Simulation summary

Task: estimate the DD-PBE0 on HSE06 geometries result for B on Si's site next to Hf on Si's site in alpha-quartz SiO2 in P3221 (charge 0, spin 1/2, about C1 symmetry, nucleus: Si with 4 O at 1.60 to 1.61 Å, 4.26 Å from the atom with the most spin).
Answer: ∫(ρ↑ − ρ↓) dV over the atom's Voronoi cell 0.000 electrons

Task: estimate the r²SCAN+rVV10 result for the band of the Si-O stretch of O bonded to Mo and Si (mixed with the Mo-O stretch of O bonded to Mo and Si; one mode per cell) at the reacting site after the step O-H* + MoO2Cl2 → O-MoO2Cl* + HCl on Si(100)-(2×1), with one OH and one H on each dimer, and every OH on the same side of the row (1.2 nm² cell) (remark: not checked against measurements; the product may have lower forms).
Answer: IR intensity per cell with the field normal to the surface 110 km/mol

Task: estimate the HSE06 on r²SCAN geometries result for Fe on Ga's site at the perfect screw dislocation in GaAs in F-43m (Burgers vector 1/2⟨110⟩, line along ⟨110⟩, core structure: glide set, reconstructed with a double period, one defect per 16.0 Å of line) (remark: not checked against measurements).
Answer: equilibrium charge state q at the dislocation core for EF = E_VBM + Eg/2 -1 e, equilibrium charge state q in the bulk for EF = E_VBM + Eg/2 -1 e, (+1/-1) transition level above the bulk valence band maximum for the defect at the dislocation core 0.41 eV and charge transition level ε(0/-1) in the bulk, relative to the VBM 0.36 eV

Task: estimate the r²SCAN result for vacancy-mediated indium diffusion in TaSi₂ in P6₂22, #180 (Si sublattice, paired with V_Si, rich limits at the elemental references or the onset of spontaneous vacancy formation, other compounds not considered) (remark: this method missed its lab check; diffusion in real samples may be far faster).
Answer: activation energy of diffusion with equilibrium vacancies, Ta-rich 2.06 eV and activation energy of diffusion with equilibrium vacancies, Si-rich 2.75 eV

Q: What does rev-vdW-DF2 give for CH2CCHCHCHCCH adsorbed on Rh(100)?
A: The shortest interfacial C–Rh bond, adsorbate C to surface Rh is 2.03 angstrom, the shortest interfacial H–Rh bond, adsorbate H to surface Rh is 1.98 angstrom, the longest C–C bond in the adsorbed species is 1.47 angstrom and the C–H bond distance in the adsorbate is 1.15 angstrom.

Q: What does HSE06 on r²SCAN+rVV10 geometries give for polar orthorhombic (Pca21) HfO2 with Nd on 6.25% of the cation sites and compensating vacancies on 1.56% of the O sites ((111) film at 0% biaxial strain, one quasi-random Hf30Nd2O63 cell, lowest unconstrained path found for polarization reversal in 32 formula units) (remark: 4f levels left out)?
A: The calculated E_gap (at the transition state) is 5.1 eV.

Q: What does HSE06 on r²SCAN geometries give for a Zn atom (bonded to 4 O and 1 H; to 5 O without the defect; 1.91 Å from the defect) at an O vacancy holding two H (charge +2; as one H on metal and a hydroxyl; the missing O was bonded to 2 In and 2 Zn; nearest metals In at 2.1 Å, Zn at 2.1 Å, Zn at 2.4 Å, In at 2.8 Å and Zn at 3.0 Å) in non-crystalline In-Zn oxide of metal composition In:Zn = 1:2 (remark: such values missed their lab check; a learned potential made the glass)?
A: The ⁶⁷Zn C_Q is 9.0 MHz.

Q: What does HSE06//r²SCAN+rVV10 give for the reaction H(g) → H(surface) on initially clean β-Si₃N₄(101̄0) with 1.5 H/nm² adsorbed (1.32 nm² slab cell) (remark: not checked against measurements)?
A: The mean energy of reaction for building up this coverage from zero is -3.92 eV.

Task: estimate the HSE06 (relaxed in HSE06) + transition-state theory with r²SCAN prefactors result for interstitial H in amorphous In-Sn oxide (In:Sn = 9:1) (mean over samples) (remark: a learned potential made the glass; the activation energy is too high, to judge by measurements on In-Ga-Zn oxides).
Answer: common logarithm of the defect's diffusion coefficient in cm² s⁻¹, charge state +1, 100 °C -17.3, common logarithm of the defect's diffusion coefficient in cm² s⁻¹, charge state +1, 200 °C -13.9, common logarithm of the defect's diffusion coefficient in cm² s⁻¹, charge state +1, 300 °C -11.7 and common logarithm of the defect's diffusion coefficient in cm² s⁻¹, charge state +1, 400 °C -10.2

Q: What does r²SCAN give for a V_N–S pair near the SiO₂/GaN heterointerface on the polar faces (in the GaN, 1.3 Å away from interface 1 with SiO₂, gallium face (0001)) (remark: one site in one model; one charge is only metastable; the defect moves or rebonds away from this site; the same calculation in HSE06 missed its lab check)?
A: The defect transition level (+1/0) above EV of GaN is 2.43 eV.

Task: estimate the r²SCAN-D4/SMD//B3LYP-D4 result for Si–Ge bond cleavage in Si(GeH₃)(OH)F-GeH₃ (a cluster model of SiGe) by OH⁻ in aqueous solution (associative attack at 1 molar etchant, with 3 more water molecules included explicitly) (remark: this method missed its lab check; ωB97M-V's barriers for Ge and SiGe are far above those from measured etch rates).
Answer: Gibbs free energy barrier at 25 °C (largest rise from the reactants or any preceding minimum) 39.5 kJ/mol and log10(k_Eyring/s⁻¹) per bond at 25 °C with 1 mol/L etchant 5.9

Q: What does rev-vdW-DF2 give for MoO₂ adsorbed on Si-terminated Mo₃Si(110) with 14.8 × 10¹⁴ atoms/cm² of predeposited Si (slab cell with a surface area of 1.35 nm²) (remark: the surface itself rearranges; a ligand has nearly left the adsorbed molecule; the layer has a lower arrangement that the search missed)?
A: The adsorbate net charge from Bader charge analysis is -1.18 e, the ΔΦ (after minus before adsorption) is 0.18 eV and the highest harmonic wavenumber of the adsorbate is 906 cm^-1.

Q: What does harmonic transition-state theory on optB88-vdW//rev-vdW-DF2 give for the dissociation of adsorbed OH into adsorbed H and O on Hf/N-terminated HfN(100) (remark: the same calculation in rev-vdW-DF2 missed its lab check on barriers; the barrier may be too low, as DFT didn't follow the whole path)?
A: The log10 of the forward rate constant in s⁻¹ at 200 °C is -3.5, the log10 of the forward rate constant in s⁻¹ at 300 °C is -0.9, the log10 of the forward rate constant in s⁻¹ at 400 °C is 0.9 and the log10 of the backward rate constant in site⁻¹ s⁻¹ at 300 °C and unit coverages is -1.0.

Task: estimate the r²SCAN+rVV10 result for a loss peak (mostly the O-H stretch of hydrogen-bonded OH bonded to two Al; the higher in wavenumber of 2 such) in the infrared difference spectrum (after less before, reacting groups only, field normal to the surface, 20 cm-1 line width) of the step O-SiMe3* + ZnEt2 → O-ZnEt* + SiMe3Et (earlier: SiMe3(NMe2) binds at O-H and loses NMe2 as HNMe2) on hydroxyl-terminated α-Al₂O₃(0001) (15.3 μ-OH/nm²) (1.4 nm² per periodic cell) (remark: not checked against measurements; the product may have lower forms).
Answer: IR intensity loss per cell (equivalent single line of the same peak height) 130 km/mol

Task: estimate the r²SCAN ΔSCF result for an In atom (with a share of the trapped electrons; neighbours O at 2.17, 2.19, 2.23, 2.38 and 2.50 Å; nearest metal In at 2.86 Å; 1.93 Å from the defect) at an O vacancy holding one H (charge -1; as H on metal; the missing O was bonded to 2 In and 1 Zn; nearest metals In at 1.8 Å, In at 1.9 Å, Zn at 2.2 Å, Ga at 3.3 Å and Zn at 3.5 Å) in InGaZnO₄ (amorphous, quench rate = 3 K/ps) (remark: not checked against measurements; a learned potential made the glass; it may ionize in a larger cell; metals trap two of the electrons, and in HSE06 such forms are almost never as stable as charge +1; without the cell's charged background, about 0.2 eV higher per unit of positive charge).
Answer: In 3d XPS binding energy shift vs. the mean over In atoms in the defect-free film -0.55 eV

Task: estimate the r²SCAN molecular dynamics result for one impact of a neutral 35 eV Ar atom on bare Si0.5Ge0.5(100), with buckled dimers (p(2×2)) (incident along the normal, aimed at a point 0.1 Å from the middle of the widest gap between the top atoms, on a line that passes 0.51 Å from Ge 2.9 Å below the top and 1.52 Å from Ge 4.3 Å below the top, slab at 0 K, depths below the host's highest atom, negative above it) (remark: one trajectory, not a mean).
Answer: distance between the projectile and the closest atom at time 1 fs 3.89 angstrom, distance between the projectile and the closest atom at time 6 fs 3.56 angstrom, distance between the projectile and the closest atom at time 11 fs 3.04 angstrom, distance between the projectile and the closest atom at time 16 fs 2.60 angstrom, distance between the projectile and the closest atom at time 21.2 fs 2.26 angstrom and distance between the projectile and the closest atom at time 26.8 fs 1.90 angstrom

Task: estimate the r²SCAN+rVV10 result for ZrCl₄ on clean IrO₂(110) (molecular adsorption, coverage 0.83 nm⁻²) (remark: this method missed its lab check; partly dissociated, with a bond stretched by over 18%; the thin slab distorts; at best metastable, as a reacted form is lower in r2SCAN+rVV10).
Answer: energy of adsorption, negative when adsorption is favorable -4.63 eV

Task: estimate the r²SCAN result for the Si vacancy at the Si core of the 90° Shockley partial in SiC in F-43m (Burgers vector 1/6⟨112⟩, line along ⟨110⟩, glide plane (111), core structure: glide set, with the double-period reconstruction, one defect per 12.3 Å of line) (remark: a neighbour fills the vacancy at the core or in the bulk).
Answer: separation between the most favourable binding site and the centre of the dislocation core in charge state +2 0.9 angstrom

Q: What does ωB97M-V/SMD//B3LYP-D4 with no outer waters give for the [Zn(C₂H₃O₂)₃(H₂O)₃]⁻ anion in water (octahedral, singlet, ligand bound by 3 carboxyl O; ligand, in any protonation state: acetate)?
A: The WBI(Zn–O_carboxyl) is 0.13, the smallest Wiberg bond order among the Zn–OH2 bonds is 0.09 and the maximum zinc–water bond order (Wiberg) is 0.10.

Task: estimate the PBEsol ΔSCF on r²SCAN geometries result for the silicon-oxygen pair (SiB–ON) in hexagonal BN (at the measured lattice, charge -2, atom: Si with 2 N at 1.79 to 1.86 Å and 2 B at 2.09 to 2.12 Å, part of the defect) (remark: such values missed their lab check; the frozen core may make Si's shifts 10 to 20% too large).
Answer: Si 2p XPS chemical shift vs. Si on the B site (q = +1) -4.35 eV

Q: What does TASK give for In on Si's site near the interface of pseudomorphic Si0.75Ge0.25 on Si(001) (3.4 angstroms inside the Si₀.₇₅Ge₀.₂₅ from interface 1) (remark: one site in one model; shallow levels aren't counted)?
A: The stable charge state across the Si₀.₇₅Ge₀.₂₅ band gap is -1 e.

Task: estimate the transition-state theory on PBEsol with r²SCAN+rVV10's prefactor result for a single Sn adatom at a close-packed step of Pt(100) (remark: the same calculation in r2SCAN+rVV10 missed its lab check on barriers; the prefactor is assumed, and may be tenfold off).
Answer: Γex per path for step descent at 25 °C 6.6e-07 s⁻¹, Γex per path for step descent at 100 °C 0.0036 s⁻¹, Γex per path for step descent at 250 °C 65 s⁻¹ and Γex per path for step descent at 400 °C 15000 s⁻¹

Task: estimate the optB86b-vdW on r²SCAN geometries result for Ag dissolved in HfC in Fm3̄m, #225 (chemical-potential range limited by precipitation of the pure elements or by vacancies forming spontaneously, without other compounds as competing phases) (remark: not checked against measurements).
Answer: activation energy for interstitial diffusion at equilibrium under Hf-rich conditions, referenced to the most stable site 7.20 eV and activation energy for interstitial diffusion at equilibrium under C-rich conditions, referenced to the most stable site 5.78 eV

Task: estimate the RPBE//r²SCAN+rVV10 result for the reaction C5H5* + H* → CpH (ligand's removal by adsorbed hydrogen; following CpH → C5H5* + H*) on bare Ta(110) (1.23 nm² cell) (remark: not checked against measurements).
Answer: reaction energy to the separated products 2.53 eV, ΔE(ads. products), pre-desorption reaction energy 0.90 eV and E_des (product) 1.63 eV